Calculated properties

Task: estimate the r²SCAN+rVV10 on rescaled r²SCAN geometries result for F bound to the Ir vacancy in AlIr [Pm-3m, #221] (fluorine with 6 Al in its first coordination shell) (remark: not checked against measurements; the real crystal is probably full of vacancies, unlike this ideal one).
Answer: interstitial F–vacancy binding energy without zero-point correction (positive = attractive) 3.55 eV and trapping energy of interstitial fluorine at the vacancy (positive if trapping is favourable, including r2SCAN zero-point energy) 3.59 eV

Q: What does ωB97M-V//r²SCAN+rVV10 give for the reaction Hf* + F* + C2H6(g) → Hf(C2H5)* + HF(g) at a top Hf atom (originally bonded to 6 F) on amorphous HfF4 (1.39 nm² cell) (remark: not checked against measurements; one site of one small amorphous model)?
A: The reaction energy for uptake of the ligand is 2.31 eV.

Task: estimate the HSE result for Al on Ga's site next to interstitial O in β-Ga2O3 [C2/m] (in its lowest form at each charge) (remark: not checked against measurements).
Answer: Ω_rel for q = +1 with EF at the valence-band maximum 6.0 Å³ and trace of the relaxation volume tensor for q = +1, EF at the CBM 13.4 Å³

Task: estimate the HSE result for an N vacancy near the heterointerface of Al₀.₅Ga₀.₅N grown pseudomorphically on GaN(0001) (6.2 Å deep in GaN from interface 2, the N-polar (000-1) face of GaN in contact with Al₀.₅Ga₀.₅N, 4-fold Ga coordinated) (remark: one site in one model; this method missed its lab check).
Answer: vertical trap level above EV of GaN, charge state 0 → -1 3.84 eV, energy gained by relaxing the defect in charge state -1 from the geometry of charge state 0 0.66 eV, vertical trap level above EV of GaN, charge state -1 → 0 2.41 eV, energy gained by relaxing the defect in charge state 0 from the geometry of charge state -1 0.77 eV and mass-weighted structural difference between the equilibrium geometries in charge states 0 and -1 3.0 amu^½ Å

Q: What does ωB97M-V//ωB97X-D3(BJ) give for the gas-phase ion-pair formation e⁻ + SnMe(OMe)3 → Sn(OMe)3⁻ + CH3⁺ + e⁻ (remark: not checked against measurements)?
A: The 0 K thermochemical limit for the reaction is 9.51 eV.

Task: estimate the r²SCAN+rVV10 result for the reaction N-H* + Hf(NMe2)4 → N-Hf(NMe2)3* + HNMe2 (first ligand exchange) on AlN(10-10) with NH₂ on every surface Al and H on every surface N, one per atom (surface cell area 0.93 nm²) (remark: not checked against measurements).
Answer: binding energy before reaction (negative if bound) -1.09 eV, reaction energy ΔE, separated reactants → separated products -0.80 eV, overall reaction energy at the best site found, separated reactants to separated products -0.89 eV, energy change from separated reactants to products still adsorbed on the surface -1.20 eV and energy needed to release the adsorbed product into the gas phase 0.40 eV

Task: estimate the HISS result for an O vacancy with added H near the interface of amorphous SiO2 on amorphous InGaZnO4 (2.2 Å into the amorphous InGaZnO4 from interface 1) (remark: one site in one model; a lower structure may be missing; the passivant doesn't stay bonded at the defect; includes a wider rearrangement of the stack; its depth differs with its charge; not checked against measurements).
Answer: E_reaction (passivation, H₂ reservoir) at EF = E_midgap of amorphous InGaZnO₄, negative for exothermic -2.20 eV

Q: What does r²SCAN give for a Zn atom (bonded to 4 O; to 5 O without the defect; 2.03 Å from the defect) at interstitial H (charge -1; as a hydroxyl; nearest metals Zn at 2.0 Å, In at 2.4 Å, In at 2.7 Å, In at 2.7 Å and In at 3.0 Å) in amorphous In-Zn oxide (In:Zn = 1:1) (remark: not checked against measurements; a learned potential made the glass; metals trap two of the electrons, and in HSE06 such forms are almost never as stable as charge +1; without the cell's charged background, about 0.2 eV higher per unit of positive charge; with the core hole its sign may differ)?
A: The initial-state ΔBE(Zn 1s) vs. the Zn mean in the defect-free film is 0.20 eV and the ΔEB(Zn 1s, initial state) with respect to the same site in the defect-free cell is 0.12 eV.

Task: estimate the transition-state theory on optB88-vdW//r²SCAN+rVV10 result for bis(ethylbenzene)molybdenum adsorbed on a full inhibitor layer of aniline (bound by aniline → C6H6N* + ½ H2; 2.0 per nm²), less one molecule per cell, on bare W(110) surface (1.48 nm² surface unit cell) (remark: not checked against measurements; a structure isn't fully relaxed; with estimated vibrations).
Answer: Arrhenius activation energy of molecular desorption at 250 °C 3.30 eV, common logarithm of k_des in s⁻¹ for the molecularly adsorbed species leaving intact at 150 °C -19.5, common logarithm of k_des in s⁻¹ for the molecularly adsorbed species leaving intact at 250 °C -11.9 and common logarithm of k_des in s⁻¹ for the molecularly adsorbed species leaving intact at 350 °C -6.8

Q: What does scalar-relativistic Hartree-Fock give for a pair of neutral Ni and I atoms in vacuum (lowest potential curve found, separated-atom asymptote set to zero) (remark: not checked against measurements)?
A: The interaction energy at a separation of 2.2 Å is -0.707 eV.

Q: What does LAK on r²SCAN geometries give for an In atom (neighbours O at 2.05, 2.14, 2.29 and 2.41 Å; nearest metal Ga at 3.03 Å; 2.38 Å from the defect) with the most spin in its sphere at an O vacancy holding one H (charge 0; as H on metal; the missing O was bonded to 2 In, 1 Ga and 1 Zn; nearest metals In at 1.6 Å, Ga at 2.3 Å, Zn at 2.3 Å, In at 2.4 Å and Ga at 3.4 Å) in amorphous InGaZnO4 (cooled at 3 K/ps) (remark: not checked against measurements; a learned potential made the glass; it may ionize in a larger cell; the isotropic part lacks core polarization; this form is never the stable one in HSE06)?
A: The ¹¹⁵In isotropic hyperfine coupling constant is 7766 MHz, the smallest-magnitude principal value of the ¹¹⁵In hyperfine tensor is 7651 MHz, the ¹¹⁵In hyperfine interaction along the principal axis of second-strongest coupling is 7654 MHz and the ¹¹⁵In HFCC (largest-magnitude principal component) is 7993 MHz.

Task: estimate the r²SCAN-D4//ωB97X-D3(BJ) result for gaseous TaF3(NH2) (name: amidotrifluorotantalum) (remark: not checked against measurements).
Answer: ionization energy without geometry relaxation 7.83 eV, ionization energy (adiabatic) 6.68 eV, vertical electron affinity (VEA) 0.27 eV, AEA 1.21 eV and vertical detachment energy (VDE) of the anion 1.62 eV

Task: estimate the ωB97M-V//ωB97X-D3(BJ) result for the CoHF⁺ + F + 2e⁻ channel in electron ionization of gaseous CoHF₂ (remark: not checked against measurements; spin-contaminated).
Answer: 0 K thermochemical limit for the reaction 14.08 eV

Q: What does ωB97M-V//ωB97X-D3(BJ) give for gaseous VCl3(SMe) (name: trichloro(methanethiolato)vanadium)?
A: The V 3d character of the excess-electron orbital in the relaxed anion is 62 %, the S 3p character of the excess-electron orbital in the relaxed anion is 20 %, the Cl 3p character of the excess-electron orbital in the relaxed anion is 15 % and the root-mean-square orbital radius r_rms of the excess electron (relaxed anion) is 1.6 Å.

Q: What does ωB97M-V/SMD//B3LYP-D4 give for the oxidation of the Ge–H bond in GeH₃-H by HO₂⁻ in water (oxidation by a one-step mechanism, 1 mol dm⁻³ etchant, 3 explicit water molecules added) (remark: this method missed its lab check)?
A: The ΔE_elec of the reactant complex vs. separated reactants is -15.4 kJ mol⁻¹ and the electronic energy of the exit-channel complex relative to the separated-reactant asymptote is -384.6 kJ mol⁻¹.

Q: What does PBEsol on r²SCAN+rVV10 geometries give for Al on the Hf sublattice paired with a missing O atom at the 180° ferroelectric domain wall on (100) in polar orthorhombic (Pca2₁) Hf₀.₅Zr₀.₅O₂ (tetragonal distortion pattern retained, polar layers in registry, alternating cation planes along [001], q = +1, defect pair at fractional coordinates (0, 0, 0) and (0.25, -0.25, 0.25) of the nonpolar parent, 3-coordinate O site, 51 Å² of wall per pair, wall migration without oxygen leaving its cation tetrahedron) (remark: not checked against measurements; depends on the cell's width)?
A: The domain-wall motion barrier without the defect, for the same wall area is 0.294 eV.

Task: estimate the HSE06-D3//r²SCAN+rVV10 result for AlEt3 adsorbed on β-Si3N4(0001) with 6.0 F and 6.0 NH per nm² (coverage 0.67 × 10¹⁴ cm⁻², molecular state) (remark: not checked against measurements; counts from the monomer, though the vapour can be largely dimers; at best metastable, as a reacted form is lower in r2SCAN+rVV10).
Answer: Ead (negative values indicate attraction to the surface) -0.91 eV

Task: estimate the TASK on r²SCAN geometries result for Cd-substituted InAs (F-43m, 3.7% Cd occupancy on the In site, 6.6×10²⁰ cm⁻³) (regular array of uncharged dopant atoms, r2SCAN+rVV10-optimized cell of the undoped host, spin-orbit effects omitted) (remark: not checked against measurements).
Answer: distance of the Fermi level below the top of the valence band when as many holes are added to the undoped host's rigid bands 0.210 eV and DOS(EF) of the pristine host under equivalent rigid-band hole doping 4.9e+21 per eV per cm³

Task: estimate the r²SCAN result for iron on a lattice site in cubic diamond (carbon) (uncharged).
Answer: distance of the iron atom from its nominal lattice position 0.00 Å

Q: What does B2GP-PLYP-D3(BJ)//ωB97X-D3(BJ) give for the gas-phase ion-pair formation e⁻ + GaH2(NHMe) → GaH(NHMe)⁺ + H⁻ + e⁻ (remark: not checked against measurements)?
A: The 0 K thermochemical limit for the reaction is 9.51 eV.

Task: estimate the transition-state theory with Eckart tunneling on ωB97M-V//ωB97X-D3(BJ) result for the gas-phase oxidative addition IrCl(CO)3 + Si2H6 → Ir(SiH3)2Cl(CO)3 (remark: this method missed its lab check on rates; may be far slower at low pressure).
Answer: log10 of the ratio of reaction rate to collision rate at 100 °C in the high-pressure limit -11.5, log10 of the ratio of reaction rate to collision rate at 200 °C in the high-pressure limit -10.2, log10 of the ratio of reaction rate to collision rate at 300 °C in the high-pressure limit -9.3 and log10 of the ratio of reaction rate to collision rate at 400 °C in the high-pressure limit -8.7

Task: estimate the r²SCAN+rVV10 result for AlCl adsorbed on hydroxylated α-Al₂O₃(0001) with 15.3 × 10¹⁴ bridging OH per cm² (coverage 0.73 × 10¹⁴ cm⁻², molecular state) (remark: partly dissociated, with a bond stretched by over 18%).
Answer: Q_Bader(adsorbate), net 0.12 e and adsorption-induced vacuum level shift 1.52 eV

Q: What does ωB97X-D3(BJ) give for gaseous Si(NMe2)3(OH) (name: tris(dimethylamino)(hydroxy)silane)?
A: The zero-point energy is 7.214 eV.

Task: estimate the ωB97M-V//ωB97X-D3(BJ) result for the gas-phase dissociative electron attachment e⁻ + InMe(OH)2 → InMe(OH) + OH⁻ (remark: not checked against measurements).
Answer: 0 K thermochemical limit for the reaction 2.04 eV

Task: estimate the LAK on r²SCAN geometries result for an O atom (bonded to 2 In and 1 Ga at 1.83 to 2.12 Å) in amorphous 2:2:1 indium-gallium-zinc oxide (sample 4, generated by quenching, no defect introduced) (remark: such values missed their lab check; a learned potential made the glass).
Answer: ¹⁷O quadrupole coupling C_Q (eQV_zz/h) 5.57 MHz

Task: estimate the HSE06+D3(BJ) result for an O dangling bond (backed by three Hf) near the interface of amorphous HfO2 on monolayer WS2 (1.5 Å into the amorphous HfO2 from interface 2) (remark: one site in one model; the defect moves or rebonds away from this site; this method missed its lab check; includes rebonding).
Answer: mass-weighted structural difference between the equilibrium geometries in charge states +1 and -1 9.4 amu^½ Å

Task: estimate the PBEsol + non-self-consistent spin-orbit coupling on rescaled r²SCAN geometries result for a freestanding 1.82-nm-thick (111)-oriented thin film of molybdenum [Im-3m, #229] (20-monolayer film, J ∥ [1-21], 300 K) (remark: not checked against measurements).
Answer: ballistic conductance per unit width 9.17 G₀/nm, ballistic electrical conductance divided by cross-section area 0.393 ×10¹⁵ S/m², Sharvin conductance per unit area relative to the bulk value 0.311 and relative conductivity σ/σ_bulk (constant-τ approximation, same τ for both) 0.132

Task: estimate the HSE06//r²SCAN+rVV10 result for the removal of one surface atom as GeI2(g) on H-terminated Ge(111) (one H per top Ge atom) with 2.4 H per nm² replaced by I (surface unit cell of 1.25 nm²) (remark: not checked against measurements; an upper bound).
Answer: energy required for removal at the least strongly held site found, any ligands being taken from the surface 5.00 eV

Q: What does PBE0-D3(BJ)//ωB97X-D3(BJ) give for the gas-phase dissociative electron attachment e⁻ + Ta(NtBu)(NH2) → Ta(NH2) + NtBu⁻ (remark: not checked against measurements)?
A: The 0 K thermochemical limit for the reaction is 5.60 eV.

Task: estimate the r²SCAN+rVV10 result for the reaction CH3* + H* → CH4(g) (recombinative desorption) at the two atoms of one dimer (Si-CH3 and Ge-H) on H-terminated Si(001)-(2×1) except at the reaction site (surface cell area 2.36 nm²) (remark: not checked against measurements; other bonds change too; the surface rearranged as it relaxed).
Answer: reaction energy including product desorption 1.62 eV, energy of reaction to the adsorbed products (desorption not included) 1.46 eV and energy needed to release the adsorbed product into the gas phase 0.16 eV

Task: estimate the r²SCAN+rVV10 result for Ti_6 on monolayer h-BN (unreacted with the surface) (remark: this method missed its lab check).
Answer: energy of the heaped or upright form less the flat-lying form -0.64 eV

Task: estimate the GGA-PBEsol result for wurtzite-type GaN with scandium substituted on 20.8% of the cation sites (unstressed, one Ga₃₈Sc₁₀N₄₈ SQS, uniform polarity inversion across the flat-layer hexagonal state).
Answer: ferroelectric polarization Ps along c, half of the total reversal 2P_s 123.9 μC cm⁻²